Crystal, Symmetry, System, Functional, Remark, Result
TiHfCSi(1 0 0) surface, "Pmn2_1, orthorhombic", d_slab = 4.6 Å, SevenNet-0 (machine-learned potential), -, surface formation energy 2.2 J/m2
niobium cobalt silicide (Nb4CoSi), "P4/mcc, tetragonal", "(1 0 1) surface, d_slab = 7.7 Å", DFT-r2SCAN, doubtful: it includes the strain energy of another functional's geometry, surface formation energy 2.5 J/m2
GeSi5N8, "Pm, monoclinic", "neutral germanium-on-silicon antisite defect (Ge_Si) (site 4 of 5), supercell of 28 atoms", HSE06@PBE, -, theoretical widest gap in the density of states around EF 5.500 eV; theoretical HOMO-LUMO gap 5.500 eV
BiSrO2Cl(1 0 0) surface, "Cmcm, orthorhombic", d_slab = 11.4 Å, PBE+D3(BJ), -, ionization potential 5.8 eV
rhombohedral aluminum carbide, "R-3m, rhombohedral", "neutral missing carbon atom (V_C) (5-fold site), +1.5% biaxial (0001) strain, 49-atom supercell, Al-rich conditions", MACE-MPA-0 (machine-learned potential), -, formation energy 0.7 eV
PtSb2 (platinum diantimonide), "P-3m1, trigonal", "(10-10) surface, d_slab = 3.5 Å", PBE+D3(BJ)-ATM+SOC, doubtful: it includes the strain energy of another functional's geometry, surface formation energy 0.9 J/m2
Sc2Ge2SeS4, "P3m1, trigonal", -, DFT-HSE06, doubtful: it includes the strain energy of another functional's geometry, energy relative to the composition-weighted average of Sc2Ge2Se5 and Sc2Ge2S5 in their P-3m1 forms 18.83 meV/atom
fcc cobalt(0 0 1) surface, -, d_slab = 14.1 Å, DFT-PBEsol, -, net magnetization 1.7 μB/atom
BaCd2CTe, P3m1, "(11-20) surface, 6.6 Å film", DFT-PBE, -, electron affinity χ 3.4 eV
Na2Ag3Cl5, C2/m, "(010) surface, 3.9 Å film", DFT-r2SCAN, doubtful: it includes the strain energy of another functional's geometry, surface formation energy 0.3 J/m2
GaBNP, "Pmn2_1, orthorhombic", "substitutional manganese on the boron site (Mn_B), 1 out of 8", DFT-r2SCAN, doubtful: two programs disagree under PBEsol, maximum atom-resolved spin moment 3.501 μB
Fe3Pt4Ni5, Pmmm, -, MACE-MPA-0 (machine-learned potential), -, formation energy -0.2 eV atom⁻¹